First-principles data

| compound | space group | method | remark | formation energy [eV/atom] |
|---|---|---|---|---|
| NaLiY2Se4 | Cm | DFT-LDA | doubtful: it includes the strain energy of another functional's geometry | -1.7 |
| magnesium iridium phosphide MgIrP$_2$ | R3m | revPBE | doubtful: it includes the strain energy of another functional's geometry | -0.1 |
| gallium indium antimonide Ga$_3$In$_2$Sb$_5$ | R3m | PET-OMAD-S (machine-learned potential) | - | -0.1 |
| VRh3 | Pm-3m | MACE-MPA-0 (machine-learned potential) | - | -0.4 |
| Hf$_2$N$_2$O | C2/m | WC | doubtful: it includes the strain energy of another functional's geometry | -2.5 |
| LaAlSi | I41md | DFT-LDA | doubtful: it includes the strain energy of another functional's geometry | -0.7 |
| C$_2$Nb$_3$S$_4$Ta$_3$ | P$\bar{3}$m1 | DFT (PBEsol) | - | -0.7 |
| Ge$_3$O$_8$Pb$_5$ | Imm2 | r2SCAN meta-GGA | doubtful: it includes the strain energy of another functional's geometry | -1.3 |
| Ge$_9$Si | R3m | DFT (PBEsol) | - | 0.0 |
| Sc2Mn4Al3C3 | Cmcm | DFT (PBE) | - | -0.4 |
| tantalum tin sulfide TaSnS$_4$ | Cmmm | r2SCAN meta-GGA | doubtful: it includes the strain energy of another functional's geometry | -0.7 |
| hafnium niobium oxide Hf$_3$NbO$_8$ | P$\bar{4}$m2 | DFT (PBE) | doubtful: it includes the strain energy of another functional's geometry | -3.3 |
| AgLaO$_6$SrTe | F$\bar{4}$3m | SevenNet-0 (machine-learned potential) | - | -1.8 |
| C$_2$HfSiTa$_2$ | P$\bar{3}$m1 | r2SCAN meta-GGA | doubtful: it includes the strain energy of another functional's geometry | -0.7 |
| zirconium hafnium oxide ZrHfO$_4$ | R$\bar{3}$m | DFT (PBEsol) | - | -3.5 |
| vanadium tantalum niobium carbide VTaNbC$_3$ | P3m1 | SevenNet-l3i5 (machine-learned potential) | - | -0.5 |